Calculated properties

Compound, System, Functional, Remark, Result
gaseous SiH2IOCH2CH3, -, ωB97X-D3(BJ), -, dipole moment 1.74 D
gaseous Pt(CO)3(py), name: tricarbonyl(pyridine)platinum, ωB97M-V without VV10//ωB97X-D3(BJ), -, dipole moment 5.84 D
gaseous Ta(SiCl2CH3)(CH3)2Cl2, -, ωB97X-D3(BJ), -, dipole moment 2.13 D
gaseous V(N(CH3)2)3Cl, -, ωB97X-D3(BJ), -, dipole moment 3.87 D
gaseous IrHCpBr(CO), -, ωB97X-D3(BJ), -, dipole moment 5.93 D
gaseous RhO(hfac)(CO)2, hfac: hexafluoroacetylacetonate, ωB97X-D3(BJ), "a species has a lower, rearranged form", dipole moment 1.47 D
gaseous MoH(O)(BH2O)(acac)2, acac: acetylacetonate, ωB97X-D3(BJ), -, dipole moment 6.67 D
gaseous Zr(C2H5)2F2, -, ωB97X-D3(BJ), -, dipole moment 1.93 D
gaseous AlMe2(hmds), name: (bis(trimethylsilyl)amido)dimethylaluminium, ωB97M-V without VV10//ωB97X-D3(BJ), -, dipole moment 0.30 D
gaseous Sc(Me-amd)2(OOH), "Me-amd: N,N'-dimethylacetamidinate", ωB97X-D3(BJ), -, dipole moment 3.80 D
gaseous Mn(C5H5)(C3H4)(CO)2 (C3H4 has SMILES C=C=C), "from the crystal with space group P21/c, 8 formula units per primitive cell", rev-vdW-DF2, -, dipole moment 3.68 D; mean Mn-C bond length 2.045 Å
gaseous Ga(C4H10NO)(tBu)2 (C4H10NO has SMILES CNCCC[O-]), "from the crystal with space group Pbcn, 8 formula units per primitive cell", rev-vdW-DF2, -, dipole moment 4.78 D; mean Ga-O bond length 1.870 Å; mean Ga-C bond length 2.022 Å; mean Ga-N bond length 2.171 Å